- (0001) intermetallic Mn$_3$Sn surface (P6$_3$/mmc), 4.2 Å film: r²SCAN net magnetization 2.65 μ_B/atom
- (001) iron metagermanate clinopyroxene surface, 7.5 Å film: HSE06 net magnetization 0.80 μ_B/atom
- yttrium iron fluoride YFeF$_6$ (Fm$\bar{3}$m), (001) facet, 12.3 Å film: LDA net magnetization 0.62 μ_B/atom
- MnB (Cmcm), (100) surface, 8.7 Å film: PBEsol net magnetization 0.88 μ_B/atom